Computed values

We ran r²SCAN on HSE06 geometries on rhodium on the tin site in tetragonal rutile tin dioxide (charge 0, spin 1/2, about D2h symmetry, nucleus: Sn with 6 O at 2.06 to 2.07 Å, 4.76 Å from the atom with the most spin, mean of 4 alike) (remark: the isotropic part lacks core polarization) and found that its Fermi contact term of the ¹¹⁹Sn hyperfine interaction is 1.92 MHz and its A_dip(¹¹⁹Sn) (A∥ = A_iso + 2A_dip) is -0.29 MHz.